Computed values

Crystal, Space group, Case, Method, Remark, Result, measured
NaCl-type neptunium mononitride, -, -, HSE06, -, net magnetization 1.80 μB per atom, "saturation moment per atom 0.7 μB (NaCl type, extrapolated to 0 K)"
Ni₃AgCuGa₃, "Pmm2, orthorhombic", +0.75% isotropic strain within the (100) plane, PBEsol, -, calculated electronic band gap 0.00 eV, -
Zr6AlGa2N3, C2/m, -, GAM, doubtful: it includes the strain energy of another functional's geometry, formation enthalpy -0.75 eV atom⁻¹, -
MgPtNiIn, "F-43m, cubic", +2% axial strain in the [111] direction, rSCAN, -, calculated electronic band gap 0.00 eV, -
V₇Co, "Im-3m, cubic", -, r2SCAN, -, mean atomic volume 12.7 Å3/atom, -
LuSbO₄, "I4₁/amd, tetragonal", -, PBEsol, -, mean atomic volume 14.1 Å3/atom, -
TiRhCoPb, "F-43m, cubic", -, SevenNet-0 (machine-learned potential), not the ground state, formation enthalpy -0.25 eV atom⁻¹, -
PbHg₄S₅, "I4/mmm, tetragonal", at p = 2 GPa, LDA, -, average DOS within approximately ±0.2 eV of the Fermi level 0.271 states/eV per atom, -
monoclinic benzene (C6H6), P21/c, -, r2SCAN+D3(BJ), -, a-axis length 5.543 Å; length of lattice vector b 5.496 Å; cell parameter along the c axis 7.710 Å; crystallographic density D_x 1.181 g/cm^3; mean nearest-neighbour (NN) spacing 1.083 Å; β (conventional cell) 110.7 degrees, -
B₆As₅Sb, "Pm, monoclinic", "ε_biax = -3% in the (100) plane, all other strains zero", PBEsol, -, calculated electronic band gap 0.50 eV, -
Cs₃NaTe₄, "Immm, orthorhombic", -, PBEsol, -, formation enthalpy -0.78 eV atom⁻¹, -
Cd6S2SeTe3, Cm, -2% biaxial strain in the (001) plane, Stillinger-Weber (force field), -, strain energy per atom 6.338 meV atom⁻¹; average in-plane stress (tensile positive) -1.719 GPa, -
In2Si2O7, C2/m, -, HSE06, -, calculated electronic band gap 4.75 eV, -
V₂Cu, "Fmmm, orthorhombic", +2.4% isotropic strain within the (001) plane, r2SCAN, "doubtful: the k-mesh, or the interpolation on it, may be too coarse", average DOS within approximately ±0.2 eV of the Fermi level 0.845 states/eV per atom, -
VNbWRu3, P4mm, on the lattice of TaNbWRu3, PBEsol+DMFT, -, largest persistent d-electron local moment in the paramagnet 0.200 Bohr magnetons; largest instantaneous d-shell magnetic moment 1.805 Bohr magnetons; quasiparticle mass enhancement factor m*/m_b 1.168, -
NaBeAs, P63/mmc, +2% biaxial strain in the (10-10) plane, r2SCAN, without LO-TO splitting, highest-frequency Γ mode without LO–TO splitting 574 cm⁻¹, -